## Ga1 Mg2 N4 P1 (#31)
Boltzmann equation in r2SCAN results
wave-like tunneling fraction of the lattice thermal conductivity at 300 K from the Boltzmann transport equation with r2SCAN: 0.49 %
κ_L anisotropy (max/min) at 300 K from the r²SCAN phonon BTE: 1.52
lattice thermal conductivity along the least conductive direction at 300 K (BTE, r2SCAN): 33.10 W/mK
mean relative phonon linewidth at 300 K (r2SCAN): 0.6 %
directionally averaged lattice contribution to the thermal conductivity at 300 K (DFT, r2SCAN): 43.46 W/mK

## In1 Zn2 Zr1 (#123)
r2SCAN with the coupling to phonons results
linear specific heat coefficient γ_el (r2SCAN, incl. any SOC correction): 3.87 mJ/(mol K²)

## Ag1 Cs1 F6 Ge1 (#149)
r2SCAN+rVV10 results
E_f: -2.53 eV atom⁻¹

## MgHgZn2Se4 (I-42m)
r2SCAN+rVV10 results
G: 21 GPa
elastic modulus: 55 GPa

## SrAl4O7 (strontium dialuminate) (#62)
DFT-r2SCAN results
density ρ: 3.10 g cm⁻³
ΔE vs. competing phases: 87 meV/atom
cohesive energy: 6.25 eV atom⁻¹
experiment: SrAl4O7 (β, orthorhombic, Cmme): density 4.84 g/cm³ (single crystal, X-ray density, phase prepared at high pressure)

## La6 O12 U1 (#148)
perturbation theory (r2SCAN) results
optical dielectric constant (AMSET input): 4.3

## Zr3O (R-3c), (01-12) surface
DFT-PBEsol results
surface energy per unit area: 2.03 J m⁻²

## Nd4ZnSe3 (I4/mmm)
DFT-r2SCAN results
r2SCAN electron-phonon resistivity at 300 K in the lowest-resistivity direction, including any SOC correction: 42.58 uOhm cm